At the PBEsol level, an In-for-Ge substitution in Bi2Ge3O9 in P63/m (1 in 6) shows a ΔE_sub of 2.68 eV. According to PBEsol+SOC, Ni3Pt in R-3m has a density of electronic states g(E) within roughly 0.2 eV on either side of the Fermi level of 1.631 states/eV per atom, a maximum atom-resolved spin moment of 0.688 μB and a largest magnitude of the atomic orbital moment μ_L of 0.063 μB.